DFT results

We ran HSE06 on Zr3Fe2Si3 (space group Cmcm) and found that its N(E) within ~0.4 eV of EF is 0.518 states/eV per atom.
We ran r2SCAN on ScCu5 (space group P6/mmm) and found that its N(E) within ~0.4 eV of EF is 0.538 states/eV per atom.
When Hf2Zr5C7 (space group R-3m) is calculated with r2SCAN, the N(E) within ~0.4 eV of EF is 0.137 states/eV per atom.
We ran r2SCAN on a Rh dopant on a Si site (Rh_Si) in Heusler-type Mn3Si (Rh doping level: 25%) (remark: doubtful: the cells may be in different spin or electronic states, so their differences needn't come from the stated change) and found that its N(E) within ~0.4 eV of EF is 0.447 states/eV per atom, its near-EF spin polarization is 53.57 %, its net spin magnetisation per cell is 27.04 μ_B and its largest on-site spin moment is 3.363 μ_B.
We ran BEEF-vdW on Fe13In2Ga (space group Amm2) and found that its N(E) within ~0.4 eV of EF is 0.737 states/eV per atom, its near-EF spin polarization is -38.04 % and its largest on-site spin moment is 2.609 μ_B.
We ran PBEsol on Y2PtZn3 (space group Pmm2) and found that its N(E) within ~0.4 eV of EF is 0.635 states/eV per atom.
We ran r2SCAN+SOC on a neutral Si vacancy (site 5 of 5) in Ge6Si5C3 (space group Cm) (28-atom cell) and found that its N(E) within ~0.4 eV of EF is 0.120 states/eV per atom.
We ran PBEsol on neutral Mg on the Eu site (Mg_Eu) in EuMg2Sb2 (space group P-3m1) (30-site supercell) (remark: doubtful) and found that its N(E) within ~0.4 eV of EF is 1.265 states/eV per atom.
When neutral Ti on the Co site (Ti_Co) in TiCoNiZn (space group F-43m) (32-site supercell) is calculated with PBEsol, the N(E) within ~0.4 eV of EF is 0.737 states/eV per atom, the near-EF spin polarization is 7.76 %, the net spin magnetisation per cell is 5.962 μ_B and the largest on-site spin moment is 1.111 μ_B.
When neutral Ca on the Ga site (Ca_Ga) (4-fold site) in CaAuZnGa2 (space group Imm2) (25-site supercell) is calculated with r2SCAN+SOC, the N(E) within ~0.4 eV of EF is 0.374 states/eV per atom.
When a K dopant on a Ti site in Ti2Rh (space group I4/mmm) (1 in every 18 substituted) is calculated with SOGGA, the N(E) within ~0.4 eV of EF is 0.782 states/eV per atom.
When an Au dopant on a Ni site (Au_Ni) (next to 4 Co, 4 Ni and 4 Pd) in FeCo2PdNi4 (space group P-4m2) (1/16 substitution) is calculated with r2SCAN, the N(E) within ~0.4 eV of EF is 0.756 states/eV per atom, the near-EF spin polarization is -63.41 %, the net spin magnetisation per cell is 38.73 μ_B and the largest on-site spin moment is 3.070 μ_B.